Simulation summary

When Sc5AlN6 in No. 12 (+1% biaxial strain in the (001) plane) is calculated with DFT-PBE, the strain energy is 3.055 meV atom⁻¹ and the mean biaxial stress (tension positive) is 4.573 GPa.